DFT results

formula; system; functional; remark; stable charge state throughout the Si band gap [e]
H-decorated B_Si near the (001) Si–HfO2 interface; top interface HfO2/Si(001), no. 1, 3.1 Å on the Si side; r²SCAN; "one site in one model; shallow levels aren't counted; the passivant doesn't stay bonded at the defect; its depth differs with its charge"; 0.00
an O vacancy near the interface of HfO2/SiO2 on Si(001); 0.1 Å into the amorphous HfO2 from interface 3, the second interface of SiO2 with HfO2, at a site bonded to 2 Hf + 1 Si; TASK; "one site in one model; shallow levels aren't counted"; 0.00
O vacancy close to the Si(001)/SiO2 interface; 0.3 angstroms inside the silicon from interface 1; HISS; "one site in one model; shallow levels aren't counted"; 0.00
Si dangling bond (backed by two N and one O) with the Si replaced by Sb, near the Si2N2O/Si(001) interface; distance from interface 2 into the amorphous Si2N2O: 3.4 Å; HSE; "one site in one model; shallow levels aren't counted"; 0.00